Calculations on RbBiCu$_2$F$_8$ [I422] with DFT (r2SCAN) yield an effective hole mass parallel to the ab plane of 4.9 m0.